First-principles data

DFT-PBEsol predicts that a (100) film of TiSi (about 11 Å thick, with Ta for the outermost Ti) has a mean distance to the nearest neighbour of 2.617 Å, a height between the outermost atoms of 9.187 Å and a distance from a replaced site to the nearest atom of the rest of the film of 2.591 Å.

DFT-PBEsol gives a Te2GeO6(010) slab [No. 14] (13.7 Å slab) a mean distance to the nearest neighbour of 1.892 Å, a distance between the film's outermost nuclei of 12.69 Å and a shortest distance between two atoms of 1.800 Å.

DFT-PBE predicts that the (001) surface of InAlO3 [C2/m] (11.7 Å film) has a mean distance to the nearest neighbour of 1.852 Å, a distance between the film's outermost nuclei of 10.67 Å and a shortest distance between two atoms of 1.761 Å.

DFT-PBEsol predicts that the (100) surface of Mg3Zn2O5 [C2/m] (12.9 Å film) has a mean distance to the nearest neighbour of 2.010 Å, a distance between the film's outermost nuclei of 11.85 Å and a shortest distance between two atoms of 1.893 Å.

DFT-PBEsol predicts that a diplatinum silicide(010) slab [No. 62] (3.6 Å slab) has a mean distance to the nearest neighbour of 2.375 Å, a distance between the film's outermost nuclei of 2.060 Å and a shortest distance between two atoms of 2.367 Å.

DFT-PBEsol gives the (010) surface of AgAlSSe [Cc] (8.2 Å film) a mean distance to the nearest neighbour of 2.348 Å, a distance between the film's outermost nuclei of 7.263 Å and a shortest distance between two atoms of 2.250 Å.

DFT-PBE predicts that the (0001) surface of K2O [P-3] (18.1 Å film) has a mean distance to the nearest neighbour of 2.623 Å, a distance between the film's outermost nuclei of 16.28 Å and a shortest distance between two atoms of 2.560 Å.

DFT-PBE gives the (001) surface of MgCuAs [P4/nmm] (19.0 Å film) a mean distance to the nearest neighbour of 2.627 Å, a distance between the film's outermost nuclei of 16.41 Å and a shortest distance between two atoms of 2.558 Å.

DFT-PBEsol predicts that the (11-20) surface of Mn2SSe [P3m1] (4.0 Å film) (remark: not the ground state) has a mean distance to the nearest neighbour of 2.367 Å, a distance between the film's outermost nuclei of 2.533 Å and a shortest distance between two atoms of 2.335 Å.

DFT-PBE gives a Sr2CuO2Br2(100) slab [No. 139] (10.0 Å slab) a mean distance to the nearest neighbour of 2.395 Å, a distance between the film's outermost nuclei of 8.721 Å and a shortest distance between two atoms of 1.861 Å.

DFT-PBE predicts that an epsilon-Ag3Sn(100) slab (9.8 Å slab) has a mean distance to the nearest neighbour of 2.963 Å, a distance between the film's outermost nuclei of 7.405 Å and a shortest distance between two atoms of 2.941 Å.

DFT-PBEsol predicts that a MnCu(10-10) slab [No. 166] (3.5 Å slab) (remark: doubtful) has a mean distance to the nearest neighbour of 2.329 Å, a distance between the film's outermost nuclei of 2.443 Å and a shortest distance between two atoms of 2.170 Å.

DFT-PBE gives a ZrRuN2(11-20) slab [No. 166] (8.3 Å slab) a mean distance to the nearest neighbour of 2.133 Å, a distance between the film's outermost nuclei of 6.528 Å and a shortest distance between two atoms of 2.099 Å.

DFT-PBE predicts that the (001) surface of Ni [Fm-3m] (3.5 Å film) has a mean distance to the nearest neighbour of 2.401 Å, a distance between the film's outermost nuclei of 1.634 Å and a shortest distance between two atoms of 2.401 Å.

DFT-PBE predicts that a Ge2SiN4(010) slab [No. 11] (7.6 Å slab) has a mean distance to the nearest neighbour of 1.752 Å, a distance between the film's outermost nuclei of 6.705 Å and a shortest distance between two atoms of 1.627 Å.

DFT-PBEsol predicts that a (11-20) slab of titanium monosulphide (approximately 11 Å thick, with Se on the outermost S sites) has a mean distance to the nearest neighbour of 2.441 Å, a height between the outermost atoms of 10.31 Å and a distance from a replaced site to the nearest atom of the rest of the film of 2.530 Å.

PBE+D3(BJ) predicts that a 2D sheet of BiAsSe2Te [No. 160] (number of layers: 3) has a mean distance to the nearest neighbour of 2.805 Å, a height between the outermost atoms of 25.96 Å and a mean spacing of the layers of 9.467 Å.

DFT (r2SCAN) gives a CuInSeS(010) slab [No. 9] (4.0 Å slab) a mean distance to the nearest neighbour of 2.339 Å, a distance between the film's outermost nuclei of 2.422 Å and a shortest distance between two atoms of 2.197 Å.

r²SCAN+D3(BJ) gives a sheet of BaSnF4 [P4/nmm] (2 layers) a mean distance to the nearest neighbour of 2.321 Å, a height between the outermost atoms of 19.20 Å and a mean spacing of the layers of 10.90 Å.

DFT-PBE predicts that a cubic boron monoarsenide(110) slab (15.3 Å slab) has a mean distance to the nearest neighbour of 2.063 Å, a distance between the film's outermost nuclei of 13.97 Å and a shortest distance between two atoms of 2.012 Å.

DFT-PBEsol gives the (11-20) surface of Na2MnN2 [P-3m1] (4.5 Å film) a mean distance to the nearest neighbour of 1.984 Å, a distance between the film's outermost nuclei of 4.598 Å and a shortest distance between two atoms of 1.665 Å.

DFT-PBEsol gives a BaAl2Te4(100) slab [No. 97] (4.2 Å slab) a mean distance to the nearest neighbour of 2.760 Å, a distance between the film's outermost nuclei of 2.817 Å and a shortest distance between two atoms of 2.636 Å.

DFT-PBE predicts that a WC-type niobium(III) nitride(11-20) slab [No. 187] (14.8 Å slab) has a mean distance to the nearest neighbour of 2.189 Å, a distance between the film's outermost nuclei of 13.13 Å and a shortest distance between two atoms of 2.057 Å.

DFT (r2SCAN) predicts that the (001) surface of B20 NiSi [P213] (4.5 Å film) has a mean distance to the nearest neighbour of 2.271 Å, a distance between the film's outermost nuclei of 2.819 Å and a shortest distance between two atoms of 2.253 Å.